Computed values

HSE06 (relaxed in HSE06) run on oxygen vacancy in amorphous In–Ga–Zn–O (In:Ga:Zn = 5:1:3), N = 168 atoms, sample 2, E_F − E_CBM = 0, with respect to ½O2 (remark: a learned potential made the glass; not checked against measurements; the highest saddle's energy is only estimated; corrected for the glass's own relaxation) finished: formation plus migration energy for long-range diffusion, from the lowest-energy site, charge state +2 = 2.71 eV
r²SCAN+rVV10 run on polar orthorhombic (Pca21) Hf0.5Zr0.5O2 with La on 6.25% of the cation sites and F on 3.12% of the anion sites, stress-free, one quasi-random Hf15Zr15La2O62F2 cell, uniform polarization reversal with the polar and spacer layers swapping roles (remark: this method missed its lab check; another path to the same state is lower; real films switch at far lower fields) finished: forward-switching intrinsic E_c, from the steepest gradient of the energy–polarization path = 13.7 MV/cm, E_c,int from the path's maximum slope, backward direction = 8.0 MV/cm
r2SCAN meta-GGA run on rhombohedral La3Pd4 (R-3), structure optimized with r2SCAN finished: average Fermi velocity = 3.32 ×10⁵ m/s
binary-encounter-Bethe (BEB) theory on Hartree-Fock orbitals with an ωB97M-V threshold run on gaseous Ru(OMe), name: methoxoruthenium (remark: not checked against measurements; Hartree-Fock's electronic state may differ from DFT's) finished: electron-impact TICS at 8 eV = 0.0441 Å², electron-impact TICS at 10 eV = 0.390 Å², electron-impact TICS at 12 eV = 1.13 Å², electron-impact TICS at 15 eV = 2.47 Å², electron-impact TICS at 20 eV = 4.82 Å², electron-impact TICS at 30 eV = 7.91 Å²
r²SCAN-D4/SMD//B3LYP-D4 with 12 explicit outer waters run on the aqueous equilibrium [MoO3(C2H4NO2)(OH)]²⁻ + C2H5NO2 ⇌ [MoO3(C2H4NO2)2]²⁻ + H2O, ligand, in any protonation state: glycinate (remark: not checked against measurements, and ωB97M-V/SMD's mean absolute error on binding constants is 1.8 log units) finished: common logarithm of the reaction equilibrium constant at 25 °C = 4.7
LAK run on O substituting for N in a stack of amorphous SiO2 sandwiched between TiN(001) electrodes, with 1.7 nm⁻² of excess O, 4.2 Å deep in the electrode from interface 2, site with 6 Ti nearest neighbours, areal density 8.6×10¹³ cm⁻² (remark: one site in one model) finished: Bader partial charge of O = -1.47 e
r²SCAN+rVV10 run on amorphous HfO2 with 6.7 OH per nm², reaction [C2H5O]* + HfI4 → I* + [C2H5O]HfI3 at a full inhibitor layer of ethanol (bound by EtOH + OH* → C2H5O* + H2O; 5.9 per nm²), 1.19 nm² cell (remark: not checked against measurements; one patch of a glass that a learned potential made; other bonds change too) finished: reaction energy from the separated reactants to the separated products = 0.11 eV
r²SCAN+rVV10 run on two layers of pseudomorphic Cu on Ir(111) (remark: the added element's arrangement is assumed) finished: work function Φ = 4.6 eV
PBE0-D3(BJ)//ωB97M-V run on the gas-phase reaction InBr3 + HF → InFBr2 + HBr (remark: not checked against measurements; the saddle lies below the separated products; a lower saddle may have been missed; the barrier from the reactants' complex may be much higher) finished: apparent enthalpy barrier of the single step at 298 K, relative to infinitely separated reactants = 29.6 kJ/mol
HSE06 hybrid DFT run on monoclinic tungsten(VI) oxide (WO3) (P21/c), C on the W site finished: shortest C–O separation, defect charge +2 = 1.25 Å, carbon displacement from the lattice site in the +2 charge state = 1.50 Å, shortest C–O separation, defect charge -2 = 1.26 Å, carbon displacement from the lattice site in the -2 charge state = 1.25 Å
LAK on r²SCAN geometries run on a-InGaZnO4 (low density, 4.75 g/cc), In atom (with a share of the trapped electrons; neighbours O at 2.13, 2.15, 2.25 and 2.33 Å; nearest metal In at 2.96 Å; 1.65 Å from the defect) at an O vacancy (charge 0; the missing O was bonded to 3 In; nearest metals In at 1.7 Å, In at 1.9 Å, In at 2.0 Å, Zn at 3.1 Å and Zn at 3.4 Å) (remark: such values missed their lab check, which had only other elements; a learned potential made the glass) finished: ¹¹⁵In NMR quadrupolar coupling parameter C_Q = -212 MHz, EFG asymmetry parameter η = 0.82
harmonic transition-state theory on RPBE//rev-vdW-DF2 run on Co(CH2CHCH2)(CO)(a) → Co(CH2CHCH2)(a) + CO(a) on the cobalt (0001) surface finished: log10 of the forward rate constant in s⁻¹ at 200 °C = 11.2, log10 of the forward rate constant in s⁻¹ at 300 °C = 11.5, log10 of the forward rate constant in s⁻¹ at 400 °C = 11.6, log₁₀(k_−1/s⁻¹), reverse step, per site with θ = 1 for each reacting adsorbate, T = 300 °C = 11.8